Simulation summary

Task: estimate the r²SCAN+rVV10 result for the ligand transfer F* + HCl → Cl* + HF, which hands Cl to the added Zn atom (originally bonded to 5 F) on ZnF2(110) plus one ZnF2 unit (cell area 1.65 nm²) (remark: this method missed its lab check on barriers; a more strongly bound state lies off this path; the product has a lower form).
Answer: highest overall barrier between any state and a later state, with the desorption step counted 0.95 eV

Task: estimate the HSE06-D3(BJ)//r²SCAN+rVV10 result for the etch step (*Ge)GeF3 + F(g) → *Ge• + GeF4(g) (F• breaking the last Ge-Ge back bond; once the site has reacted with 2 HF) on Ge(111), with one H on each top Ge atom (1.25 nm² cell) (remark: this method missed its lab check on barriers; its electronic state is in doubt; no saddle was found; semilocal DFT tends to lower or remove radicals' barriers).
Answer: highest overall barrier between any state and a later state, with the desorption step counted 0.32 eV